r²SCAN gives TlRuO4 (#74) a net moment of 0.0 μB/atom.
r2SCAN+rVV10 predicts that TaCO4 (#65) has a volume of 15 Å³/atom.
r²SCAN predicts that YB4 (P4/mbm) (metal: Al, role: anode) has a capacity for Al down to 0.05 V of 0 mAh/g.
When La2Te3 (I-43d) is measured, the band gap is 1.4 eV. r2SCAN+rVV10 gives La2Te3 (#137) a theoretical band gap of 0.4 eV.
r²SCAN predicts that Ba3MoOSe4 (#62) has a net moment of 0.0 μB/atom.
PBEsol+DMFT at 600 K with a fixed double counting, paramagnetic predicts that TiW2Fe (Fm-3m) (double counting: fixed, bands: pbesol, kelvin: 600) has a paramagnet's gap by DMFT of 0.0 eV, a mass enhancement by DMFT of 1.59, an electronic heat capacity coefficient γ by DMFT, per formula unit of 19.2 mJ/(mol K²), a paramagnet's largest lasting local moment along one axis by DMFT of 0.82 μB and a largest instantaneous local moment along one axis by DMFT of 1.96 μB.
r²SCAN predicts that Sr2Fe3PoO6 (#131) (remark: the magnetic order is undecided) has a largest atomic moment of 3.50 μB, a magnetisation of 0.00 T and a lead of parallel spins over the best other order of -482 meV per magnetic atom.
r²SCAN predicts that half-Heusler HfPtGe (F-43m) has an energy of formation of -1.1 eV/atom.
r²SCAN gives Cs4(CN)Br3 (#160) a bulk modulus of 12 GPa.
r²SCAN predicts that Al2C (#14) has an energy of formation of -0.1 eV/atom.
r²SCAN gives MgRhIr2Zn6 (Cmmm) a volume of 14 Å³/atom.
r²SCAN predicts that Sc2In3Ti6S16 (R3m) has a net moment of 0.0 μB/atom.